{"formula": "β-strontium carbodiimide", "case": "(11-20)-oriented surface, outermost layer SrCN2, subsurface SrCN2, from the bulk band edges", "xc": "HSE", "ionization potential [eV]": 4.93}
{"formula": "C4H5N9Zn", "sg": "P21/c", "case": "H vacancy, site 4e at 0.15 0.63 0.75", "xc": "r2SCAN+rVV10 with HSE06 band edges", "zero phonon line (electron capture at charge +1) [eV]": 3.59, "relaxation energy (electron capture at charge +1) [eV]": 0.98, "mean phonon energy (electron capture at charge +1) [meV]": 136, "classical barrier to nonradiative capture (electron capture at charge +1) [eV]": 1.72, "emission peak if radiative (electron capture at charge +1) [eV]": 2.60, "emission width at 300 K (electron capture at charge +1) [eV]": 0.87}